Computed values

formula	space group	case	measured	functional	remark	result
orthorhombic IScTe	Pmmn	(013)-oriented surface	-	r2SCAN+rVV10	-	surface energy 0.23 J/m^2
cubic BaLa₃O₃	Pm3̄m	-	-	r2SCAN	-	formation energy per atom -2.43 eV atom⁻¹
rhombohedral ordered Sn₀.₆Ge₀.₄	R3̄m	-	-	r2SCAN	-	formation energy per atom 0.04 eV atom⁻¹
Tl8BaCaTe6	I4/m	-	-	HSE06	-	calculated electronic band gap 0.65 eV
BaCaPtAs2	Pmmn	-	-	r2SCAN	-	average volume per atom 25.0 Å³ per atom
orthorhombic IrO₇Ru₂	P2₁2₁2	-	-	r2SCAN+rVV10	-	average volume per atom 10.4 Å³ per atom
tetragonal Fe₂NbSb	P4/mmm	-	-	r2SCAN+rVV10	-	maximum atomic magnetic moment μ_max 2.61 Bohr magnetons; μ_0M_s 0.00 T; spin polarization ratio at the Fermi energy (absolute value) 0.00 %; energy of the lowest non-ferromagnetic order relative to the ferromagnetic state -94 meV per magnetic atom
Lu2In3P5	P3m1	-	-	r2SCAN+rVV10	-	formation energy per atom -0.89 eV atom⁻¹
tetragonal tungsten(VI) oxide	P4/ncc	(102)-oriented surface	-	r2SCAN+rVV10	perhaps lowered by a distortion	surface energy 0.65 J/m^2
tetragonal As₂Cr₂La	I4/mmm	-	-	r2SCAN+rVV10	-	mass density 6.60 g cm⁻³; E_coh per atom 4.40 eV atom⁻¹; DOS at EF 0.481 per eV per atom
trigonal GeIn₂PdTe₅	P31m	-	-	r2SCAN+rVV10	-	net magnetization 0.00 Bohr magnetons per atom
hexagonal Au₂IrO₃	P6/mmm	-	-	r2SCAN	-	calculated electronic band gap 0.00 eV
δ-vanadium nitride	-	-	density 6.11 g/cm³ (cubic), cohesive energy 6.24 eV per atom (NaCl type)	r2SCAN	-	mass density 6.05 g cm⁻³; E_compound − E_competing phases 132 meV per atom; E_coh per atom 5.95 eV atom⁻¹; DOS at EF 0.80 per eV per atom
trigonal CoO₃Sb	P3̄	-	-	r2SCAN+U+rVV10	-	average volume per atom 13.0 Å³ per atom
Fe3SnSi	R-3m	-	-	r2SCAN	-	average volume per atom 14.6 Å³ per atom
hexagonal CaSn₂	P6₃mc	-	-	r2SCAN+rVV10	-	mass density 5.05 g cm⁻³; E_compound − E_competing phases 18 meV per atom; E_coh per atom 3.57 eV atom⁻¹; DOS at EF 0.08 per eV per atom
La2Cu2O5	Cc	-	-	r2SCAN+U	-	calculated min. direct gap 1.19 eV
triclinic CoF₆Mn	P1̄	-	-	a test of r2SCAN+U's magnetic order (no splitting calculated)	not an altermagnet	mean altermagnetic spin-splitting energy calculated with the HSE06 hybrid functional 0.000 eV
rhombohedral ordered K₀.₂₅Na₀.₇₅CrTe₂	R3̄m	-	-	r2SCAN+rVV10	-	maximum atomic magnetic moment μ_max 3.33 Bohr magnetons; μ_0M_s 0.33 T; energy of the lowest non-ferromagnetic order relative to the ferromagnetic state 27 meV per magnetic atom
orthorhombic CuGeIn₂O₆	Ibca	-	-	r2SCAN	-	mass density 6.66 g cm⁻³; E_compound − E_competing phases 74 meV per atom; E_coh per atom 4.52 eV atom⁻¹
orthorhombic Cu₂NiZr	Pmmn	-	-	r2SCAN	-	mass density 8.39 g cm⁻³; E_compound − E_competing phases 44 meV per atom; E_coh per atom 4.77 eV atom⁻¹; DOS at EF 0.53 per eV per atom
Zr2SnO6	P42/mnm	-	-	r2SCAN+rVV10	-	net magnetization 0.00 Bohr magnetons per atom
orthorhombic AgCaCo₂Cu₂Ge₂O₁₂	Pnnn	-	-	HSE06	-	calculated min. direct gap 1.49 eV
trigonal AlInO₃	P31c	spin-unpolarized	-	r2SCAN+U	-	mass density 5.96 g cm⁻³
Ag2InSbO6	Fmmm	-	-	r2SCAN+rVV10	-	formation energy per atom -0.96 eV atom⁻¹
BaLa2MnO6	C2/m	-	-	r2SCAN+U	the magnetic order is undecided	net magnetization 0.30 Bohr magnetons per atom
NaLaAu2As2	Pnnm	start: r²SCAN	-	G0W0's levels and their symmetry (from r2SCAN, with HSE06's spin-orbit coupling)	-	energy margin of the topological classification (G0W0) 0.75 eV; E_inv (G0W0, negative for inverted bands) -0.99 eV
orthorhombic Rb₃S₂Se	Pbam	-	-	HSE06	-	calculated electronic band gap 2.41 eV
inverse perovskite Ba₃OSi	-	-	-	r2SCAN	-	modulus of rigidity 22 GPa; Young's modulus 57 GPa
orthorhombic ordered BaSn₀.₅Ge₀.₅O₃	Pnma	-	-	r2SCAN	-	average volume per atom 16.1 Å³ per atom
ScZrPt6	R-3m	-	-	r2SCAN	-	compression modulus 231 GPa
orthorhombic AlCdF₇Sr	Pnma	-	-	r2SCAN+rVV10	-	formation energy per atom -3.61 eV atom⁻¹